Calculated properties

| compound | system | functional | remark | net charge on the attacked Ga by Bader partitioning [e] | QTAIM charge of the leaving O atom [e] |
|---|---|---|---|---|---|
| amorphous Ga2O3 | reaction Ga-O + HCl → Ga-Cl + H-O of one molecule with one Ga-O bond, at one 2.03 Å bond picked for a low transition state, with the attacked Ga bonded to 5 O, and the leaving O to 4 Ga at angles of 92°, 94° and 138° to the bond, before the molecule comes | r2SCAN+rVV10 | a learned potential made the glass | 1.96 | -1.32 |